Calculations on Cu2O, doped with 10^17 cm⁻³ Li, grown at 688 °C with anion share 1 with VASP (PBEsol with hybrid band edges) yield an acceptor level of 0.145 eV and a supersaturation of -0.667 eV.
Calculations on GaN, doped with 10^17.9 cm⁻³ Mg and 10^18.5 cm⁻³ O, grown at 900 °C with anion share 0.5 and 10^0 bar of hydrogen, annealed at 850 °C with VASP (PBEsol with hybrid band edges) (remark: hydrogen from H2 or its compound with the anion, whichever gives it the lower chemical potential) yield an acceptor level of 0.529 eV.